First-principles data

When the reaction AlMe2(OiPr) → AlC4H10O* + CH3* (AlMe2(OiPr) = isopropoxodimethylaluminium) at a full inhibitor layer of aniline (bound by aniline → C6H6N* + ½ H2; 2.0 per nm²) on bare W(110) surface (1.48 nm² cell) is calculated with rev-vdW-DF2//r2SCAN+rVV10 (remark: not checked against measurements; a higher saddle may lie on the way), the transition-state energy (relative to the separated reactants) is -1.27 eV, the activation barrier (from the adsorbed state) is 0.13 eV and the shift of the transition-state energy by the inhibitor (inhibited less uninhibited surface, each at its best site) is 1.28 eV.